Calculated properties

HSE06 gives the F_{i}–V_{Ge} center in α-germanium (at the measured lattice, charge -1, spin 1, about Cs symmetry, nucleus: Ge with 4 Ge at 2.45 to 2.47 Å, 4.17 Å from the atom with the most spin, mean of 2 alike) (remark: the ground state is unsure; probably depends on the cell's size; the isotropic part lacks core polarization) an a_iso(⁷³Ge) of -8.23 MHz and an anisotropic ⁷³Ge hyperfine coupling constant b (A∥ = a + 2b) of -0.92 MHz.